Calculated properties

C2H2/cubic TaN(100) adsorption system (bare surface, distorted), coverage 0.65 per nm², intact by vdW-DF2 (remark: the thin slab distorts; the surface is metastable, as it has a lower form; a bond of the surface opens) -> shortest bond from adsorbate C to surface Ta 2.18 Å